Calculations on NbAl (P213) with WC yield an average volume per atom of 17.1 Å^3/atom.
Calculations on MgLa3Y2 (P4/mmm) with DFT (PBEsol) yield an average volume per atom of 31.9 Å^3/atom.